We ran ωB97M-V/SMD//B3LYP-D4 on the wet-etch step in which H3PO4 in water breaks the Cd-Te bond of the CdTe cluster model Cd(OH)(H2O)2-TeH (with 3 extra explicit water molecules and 1 M etchant, route where the new group first attaches to the metal) (remark: this method missed its lab check; the metal has fewer neighbors than in many solids, so may react far more easily than its film; the metal may hold too few waters; ωB97M-V's barriers on metals are below measured ones) and found that its Gibbs free energy barrier at 25 °C (largest rise from the reactants or any preceding minimum) is 51.9 kJ mol⁻¹ and its log10 of the per-bond transition state theory rate in s⁻¹ at 25 °C in 1 M etchant is 3.7.